Compound & Case & Theory & Remark & Result \\
\hline
(0001) surface of β-Si$_3$N$_4$ terminated by Cl (6.0 nm⁻²) and NH (6.0 nm⁻²) & etch step (*N)2(*NH)SiCl + HCl(g) → (*N)(*NH)SiCl2 + *NH (HCl breaking the Si-N back bond (to *N)), in-plane cell area of 1.50 nm² & r2SCAN+rVV10 & not checked against measurements & pre-reaction adsorption energy (negative = favorable) -0.16 eV; reaction energy at the most favourable site found (product relative to separated reactants) 0.95 eV \\
(101) face of α-cristobalite SiO$_2$ carrying 4.9 NH$_2$ per nm² & etch step (*O)SiF3 + HCl(g) → *OH + SiClF3(g) (HCl breaking the last Si-O back bond; once the site has reacted with 2 HF), in-plane cell area of 1.63 nm² & rev-vdW-DF2//r2SCAN+rVV10 & not checked against measurements; a proton is already shared or passed in the adsorbed state; the surface is metastable, as it has a lower form & pre-reaction adsorption energy (negative = favorable) -0.86 eV \\
OH/H-terminated Ge(100)-(2×1), one of each per dimer, with all OH groups on the same side of the dimer row & reaction O-H* + Ta(NMe2)5 → O-Ta(NMe2)4* + HNMe2 (first ligand exchange), surface supercell of 1.28 nm² & HSE06-D3(BJ)//r2SCAN+rVV10 & not checked against measurements & adsorption energy prior to reaction, negative for binding -1.02 eV; net reaction energy including product desorption, from separated reactants to separated products -1.44 eV; reaction energy for the lowest-energy site found, between separated reactants and separated products -1.69 eV; E(adsorbed products) − E(separated reactants), before desorption -2.30 eV; energy required to desorb the gaseous product 0.87 eV \\
amorphous HfO$_2$ surface with an OH density of 6.7 nm⁻² & reaction O-H* + Ta(NtBu)(NEt2)3 → O-Ta(NtBu)(NEt2)2* + HNEt2 (first ligand exchange), surface supercell of 1.19 nm² & r2SCAN+rVV10 & not checked against measurements; one patch of a glass that a learned potential made & adsorption energy prior to reaction, negative for binding -1.73 eV; reaction energy for the lowest-energy site found, between separated reactants and separated products -2.03 eV \\